{"compound": "water-induced splitting of the Si–N linkage of Si(NH2)2F-NHSiH3 (a molecular model of silicon nitride) in aqueous media", "system": "1 further explicit water, in pure water, associative path", "method": "DLPNO-CCSD(T)/CBS//B3LYP-D4 plus ωB97M-V/SMD solvation", "remark": "this method missed its lab check; ωB97M-V's Si-N barriers are far below those from measured etch rates", "ΔG‡ at 25 °C (maximum rise in G from the reactants or any prior minimum) [kJ/mol]": 84.1, "log10 of the pseudo-first-order Eyring rate constant per bond in s⁻¹ at 25 °C in pure water": -1.9}
{"compound": "wet chemical oxidation of the Ge-Si bond in SiGe (cluster model Ge(OH)3-SiH3) by HO2⁻ in water", "system": "alternative path (not the lowest found) via multi-step oxidation, 3 extra explicit waters, 1 M etchant", "method": "PBE0-D3(BJ)/SMD//B3LYP-D4", "remark": "this method missed its lab check; ωB97M-V's barriers for Ge and SiGe are far above those from measured etch rates", "ΔG‡ at 25 °C (maximum rise in G from the reactants or any prior minimum) [kJ/mol]": 65.2}
{"compound": "aqueous cleavage of the Si-N bond of Si(NH2)-NH at a corner of the cage Si4(NH)6, whose other corners bear H (a cluster model of silicon nitride) by acid hydrolysis with H3O⁺", "system": "microsolvated by 3 extra waters, 1 mol/L etchant, direct reaction without forming an adduct, not the most favorable path found", "method": "PBE0-D3(BJ)/SMD//B3LYP-D4", "remark": "this method missed its lab check; ωB97M-V's Si-N barriers are far below those from measured etch rates", "ΔG‡ at 25 °C (maximum rise in G from the reactants or any prior minimum) [kJ/mol]": 28.0}
{"compound": "aqueous cleavage of the Si-O bond of Si(C3H7)(OH)2-OSiH3 (a cluster model of a low-k film or a silane's monolayer) by OH⁻", "system": "3 additional explicit water molecules, 1 M etchant, associative mechanism", "method": "PBE0-D3(BJ)/SMD//B3LYP-D4", "remark": "this method missed its lab check", "ΔG‡ at 25 °C (maximum rise in G from the reactants or any prior minimum) [kJ/mol]": 66.9, "log10(k_Eyring/s⁻¹) per bond at 25 °C with 1 mol/L etchant": 1.1}
{"compound": "aqueous-phase oxidation of SiH2(SiH3)-SiH3 (a model cluster for silicon) by HO2⁻ at the Si-Si bond", "system": "alternative path (not the lowest found) via multi-step oxidation, 3 extra explicit waters, 1 M etchant", "method": "r2SCAN-D4/SMD//B3LYP-D4", "remark": "this method missed its lab check", "ΔG‡ at 25 °C (maximum rise in G from the reactants or any prior minimum) [kJ/mol]": 28.9}
{"compound": "the aqueous cleavage of the Si-N bond of Si(OH)3-N(CH3)2 (a cluster model of SiCN) by water", "system": "3 further explicit waters, in pure water, an alternative to the lowest path found, associative path", "method": "ωB97M-V/C-PCM//B3LYP-D4", "remark": "this method missed its lab check; ωB97M-V's Si-N barriers are far below those from measured etch rates", "ΔG‡ at 25 °C (maximum rise in G from the reactants or any prior minimum) [kJ/mol]": 49.5}
{"compound": "neutral aqueous hydrolysis of Si(SiH3)F2-H (a molecular model of silicon) at the Si–H bond", "system": "3 additional explicit water molecules, pure water, associative mechanism", "method": "r2SCAN-D4/SMD//B3LYP-D4", "remark": "this method missed its lab check", "ΔG‡ at 25 °C (maximum rise in G from the reactants or any prior minimum) [kJ/mol]": 38.8, "log10 of the pseudo-first-order Eyring rate constant per bond in s⁻¹ at 25 °C in pure water": 6.0}
{"compound": "aqueous cleavage of the Al-O bond of Al(OH)2(H2O)-OAl(OH)2(H2O) (a cluster model of Al2O3) by oxalic acid", "system": "extra explicit waters: 3, etchant: 1 M, path: new group binds to the metal first", "method": "PBE0-D3(BJ)/SMD//B3LYP-D4", "remark": "this method missed its lab check; the metal has fewer neighbors than in many solids, so may react far more easily than its film; the metal may hold too few waters; ωB97M-V's barriers on metals are below measured ones; forms with a further bridge, which can be much lower, were left out", "ΔG‡ at 25 °C (maximum rise in G from the reactants or any prior minimum) [kJ/mol]": 73.5, "log10(k_Eyring/s⁻¹) per bond at 25 °C with 1 mol/L etchant": -0.1}
{"compound": "wet chemical oxidation of the Si-Ge bond in SiGe (cluster model SiF3-GeH3) by HO2⁻ in water", "system": "microsolvated by 3 additional H2O, c(etchant) = 1 mol/L, oxidation in multiple steps", "method": "ωB97M-V/C-PCM//B3LYP-D4", "remark": "this method missed its lab check; ωB97M-V's barriers for Ge and SiGe are far above those from measured etch rates", "ΔG‡ at 25 °C (maximum rise in G from the reactants or any prior minimum) [kJ/mol]": 42.8, "log10(k_Eyring/s⁻¹) per bond at 25 °C with 1 mol/L etchant": 5.3}
{"compound": "Ge(SiH3)(OH)2–SiH3 + H2O (aqueous Ge–Si cleavage assisted by HF, SiGe cluster model)", "system": "with 3 extra water molecules treated explicitly, 1 mol L⁻¹ etchant, direct pathway involving no adduct", "method": "r2SCAN-D4/SMD//B3LYP-D4", "remark": "this method missed its lab check; ωB97M-V's barriers for Ge and SiGe are far above those from measured etch rates", "ΔG‡ at 25 °C (maximum rise in G from the reactants or any prior minimum) [kJ/mol]": 150.7, "log10(k_Eyring/s⁻¹) per bond at 25 °C with 1 mol/L etchant": -13.6}
{"compound": "the aqueous oxidation of the Si-Si bond of Si(SiH3)(CH3)(OH)-SiH3 (a cluster model of silicon with carbon) by HO2⁻", "system": "3 further explicit waters, etchant at 1 mol/L, multistep oxidation", "method": "DLPNO-CCSD(T)/CBS//B3LYP-D4 plus ωB97M-V/SMD solvation", "remark": "this method missed its lab check", "ΔG‡ at 25 °C (maximum rise in G from the reactants or any prior minimum) [kJ/mol]": 43.0, "log10(k_Eyring/s⁻¹) per bond at 25 °C with 1 mol/L etchant": 5.3}
{"compound": "aqueous cleavage of the Si-O bond of Si(OSiH3)2(CH3)-OSiH3 (a cluster model of a low-k organosilicate) by acetic acid", "system": "with 3 extra water molecules treated explicitly, 1 mol L⁻¹ etchant, direct pathway involving no adduct", "method": "LC-ωPBE-D3(BJ)/SMD//B3LYP-D4", "remark": "this method missed its lab check", "ΔG‡ at 25 °C (maximum rise in G from the reactants or any prior minimum) [kJ/mol]": 93.8, "log10(k_Eyring/s⁻¹) per bond at 25 °C with 1 mol/L etchant": -3.6}